Calculated properties

crystal  case  theory  remark  result
the aqueous oxidation of the Si-Si bond of Si(SiH3)(OH)2-SiH3 (a cluster model of silicon) by H2O2 with H3O⁺  3 further explicit waters, etchant at 1 mol/L, its parts already together, multistep oxidation  PBE0-D3(BJ)/SMD//B3LYP-D4  this method missed its lab check; in ωB97M-V/SMD it lies below a neighboring minimum, so is no barrier from that side  relative Gibbs energy of TS1 (Si-O bond forming and H transfer, 25 °C, separated reactants taken as zero) 41.6 kJ mol⁻¹
cleavage of the Ga–As bond by H₃PO₄ in water for the Ga(OH)₂(H₂O)-AsH₂ cluster model of GaAs  1 further explicit water, etchant at 1 mol/L, a path on which the metal first binds the new group  r²SCAN-D4/SMD//B3LYP-D4  this method missed its lab check; includes the metal's uptake of water; the metal may hold too few waters  G(TS1) − G(separated reactants) for Ga–O formation at 25 °C 5.2 kJ mol⁻¹; ΔG for forming the first intermediate, with the bond unbroken and a new non-water ligand on the metal, from the separate reactants at 25 °C -45.3 kJ mol⁻¹; Gibbs energy ΔG at 25 °C of transition state 2 (2 hydrogen transfers) referenced to infinitely separated reactants 7.4 kJ mol⁻¹; free energy of intermediate 2, with the bond unbroken and a new non-aqua ligand on the metal centre, relative to the isolated reactants at 25 °C -10.7 kJ mol⁻¹; free energy of the product complex with respect to the isolated reactants at 25 °C -31.8 kJ mol⁻¹
aqueous oxidation of the Si-Si bond of SiH(OSiH3)2-SiH3 (a cluster model of silicon's native oxide) by H2O2  3 further explicit waters, etchant at 1 mol/L, multistep oxidation  ωB97M-V/C-PCM//B3LYP-D4  this method missed its lab check; in ωB97M-V/SMD it lies below a neighboring minimum, so is no barrier from that side  relative Gibbs energy of TS1 (Si-O bond forming and H transfer, 25 °C, separated reactants taken as zero) 68.8 kJ mol⁻¹
aqueous cleavage of the Si-C bond of Si(OH)3-CH2Cl (a cluster model of a low-k film, as made or after a plasma) by water  3 further explicit waters, in pure water, associative path  DLPNO-CCSD(T)/CBS//B3LYP-D4 plus ωB97M-V/SMD solvation  this method missed its lab check; in ωB97M-V/SMD it lies below a neighboring minimum, so is no barrier from that side  G(TS1) − G(separated reactants) for Si–O formation at 25 °C 56.8 kJ mol⁻¹